Computed values

When rock-salt CsF (space group Fm-3m) is calculated with GGA-PBE, the modulus of rigidity (Hill average) is 9.51 GPa, the E$_{VRH}$ is 24.74 GPa, the C11 is 37.21 GPa, the C12 is 12.49 GPa, the C44 is 7.97 GPa and the Poisson's ratio (Voigt–Reuss–Hill average) is 0.301. When it is measured, the shear modulus is 9.61 GPa (NaCl structure, polycrystal, 298 K, Voigt-Reuss-Hill average of single-crystal constants, from single-crystal elastic constants), the Young's modulus is 25.41 GPa (NaCl structure, polycrystal, 298 K, Voigt-Reuss-Hill average of single-crystal constants, from single-crystal elastic constants), the C11 is 44.06 GPa (NaCl structure), the C12 is 13.8 GPa (NaCl structure, single crystal, 298 K, adiabatic, ultrasonic), the C44 is 7.03 GPa (NaCl structure) and the Poisson's ratio is 0.323 (NaCl structure, polycrystal, 298 K, Voigt-Reuss-Hill average of single-crystal constants, from single-crystal elastic constants).